{"formula": "Ga4Te2SeS", "sg": "No. 8", "xc": "PET-OMat-S+D3(BJ) (machine-learned potential)", "formation energy [eV/atom]": -0.45}
{"formula": "monoclinic sodium hydroxide", "sg": "No. 11", "xc": "PBEsol", "formation energy [eV/atom]": -1.35, "experimental value": "NaOH (rhombic, Cmcm): formation enthalpy = -425 kJ/mol (298 K)"}
{"formula": "TaNbC2", "sg": "P-6", "xc": "PBEsol", "remark": "doubtful: it includes the strain energy of another functional's geometry", "formation energy [eV/atom]": -0.13}
{"formula": "AuCu2Sn3", "sg": "No. 12", "xc": "SevenNet-l3i5 (machine-learned potential)", "formation energy [eV/atom]": -0.07}
{"formula": "Sr2ZrTiO6", "sg": "I4/m", "xc": "LDA", "formation energy [eV/atom]": -3.65}
{"formula": "Na6SiTe", "sg": "P-6m2", "xc": "PBE", "formation energy [eV/atom]": -0.26}
{"formula": "TaPbPCl", "sg": "No. 156", "case": "sheet, 1-layer-thick film", "xc": "LDA", "remark": "doubtful: it includes the strain energy of another functional's geometry", "formation energy [eV/atom]": -0.67}
{"formula": "Cs6InAs3", "sg": "No. 11", "xc": "r2SCAN+D3(BJ)-ATM", "remark": "doubtful: it includes the strain energy of another functional's geometry", "formation energy [eV/atom]": -0.59}
{"formula": "FePtPdNi", "sg": "No. 47", "xc": "PBE", "remark": "doubtful: it includes the strain energy of another functional's geometry", "formation energy [eV/atom]": -0.12}
{"formula": "GaTa4Se8", "sg": "No. 216", "xc": "PBEsol", "formation energy [eV/atom]": -0.77}
{"formula": "In3GaAlAs5", "sg": "No. 160", "xc": "MACE-MPA-0 (machine-learned potential)", "formation energy [eV/atom]": -0.28}
{"formula": "Pt4BiSb7", "sg": "R3", "xc": "PBE", "formation energy [eV/atom]": -0.43}
{"formula": "Hf2SiGeO8", "sg": "Immm", "xc": "PBEsol", "remark": "doubtful: it includes the strain energy of another functional's geometry", "formation energy [eV/atom]": -2.75}
{"formula": "WGeSi", "sg": "No. 8", "xc": "r2SCAN+rVV10", "remark": "doubtful: it includes the strain energy of another functional's geometry", "formation energy [eV/atom]": -0.10}
{"formula": "Ni6In2BiSb", "sg": "No. 25", "xc": "PBEsol", "formation energy [eV/atom]": -0.07}
{"formula": "ordered GeSe0.5Te0.5", "sg": "No. 8", "xc": "WC", "remark": "doubtful: it includes the strain energy of another functional's geometry", "formation energy [eV/atom]": -0.18}
{"formula": "ordered Hf0.5Zr0.5O2", "sg": "No. 59", "xc": "RPBE", "remark": "doubtful: it includes the strain energy of another functional's geometry", "formation energy [eV/atom]": -3.21}
{"formula": "Ba2CaHfZr2O9", "sg": "No. 38", "xc": "PBEsol", "formation energy [eV/atom]": -3.56}
{"formula": "Mg2Cd4Te5S", "sg": "Cm", "xc": "PET-MAD-S 1.6 (machine-learned potential)", "formation energy [eV/atom]": -0.81}
{"formula": "Ga4SnO8", "sg": "C2/m", "xc": "PBEsol", "formation energy [eV/atom]": -1.92}
{"formula": "Ta2BP", "sg": "No. 166", "xc": "PBEsol", "formation energy [eV/atom]": -0.69}
{"formula": "SnGeSi2O8", "sg": "No. 1", "xc": "LDA", "remark": "doubtful: it includes the strain energy of another functional's geometry", "formation energy [eV/atom]": -2.35}
{"formula": "MgO", "sg": "Fm-3m", "xc": "SCAN", "formation energy [eV/atom]": -3.08, "experimental value": "formation enthalpy = -146 kcal/mol (rock salt)"}
{"formula": "VSn2PtS8", "sg": "No. 3", "case": "sheet, 1-layer-thick film", "xc": "PBE+D3(BJ)", "remark": "doubtful: the cell's symmetry or starting geometry may have kept it from a lower structure", "formation energy [eV/atom]": -0.46}